First-principles data

Calculations on randomly distributed substitutional Ti on Cu sites in copper [Fm3̄m] (12.0 per 100 lattice sites) with DFT (PBEsol) yield a typical nearest-neighbor distance d(Ti–Ti) of 2.70 Å, a typical nearest-neighbor distance from Ti to Cu of 2.55 Å and a typical nearest-neighbor distance d(Cu–Cu) of 2.50 Å.
Calculations on randomly distributed substitutional Ti on Al sites in copper dialuminide [I4/mcm] (11.9 per 100 lattice sites, or 18% of the Al sites) with DFT (PBEsol) yield a typical nearest-neighbor distance d(Ti–Ti) of 3.03 Å, a typical nearest-neighbor distance from Ti to Cu of 2.62 Å, a typical nearest-neighbor distance from Ti to Al of 2.71 Å, a typical nearest-neighbor distance d(Cu–Cu) of 2.39 Å, a typical nearest-neighbor distance from Cu to Al of 2.49 Å and a typical nearest-neighbor distance d(Al–Al) of 2.71 Å.
Calculations on anti-site disordering in TiAl₂ [Cmmm] (long-range order parameter 0.74, where 1 is ordered and 0 random, begun with parallel moments) with DFT (PBEsol) (remark: relaxed without spin) yield a typical nearest-neighbor distance d(Ti–Ti) of 2.83 Å, a typical nearest-neighbor distance from Ti to Al of 2.73 Å and a typical nearest-neighbor distance d(Al–Al) of 2.76 Å.
With DFT (PBEsol), we obtain for randomly placed Ti atoms on Al sites in Al [Fm-3m] (2.9 per 100 lattice sites) a typical nearest-neighbor distance d(Ti–Ti) of 4.43 Å, a typical nearest-neighbor distance from Ti to Al of 2.78 Å and a typical nearest-neighbor distance d(Al–Al) of 2.81 Å.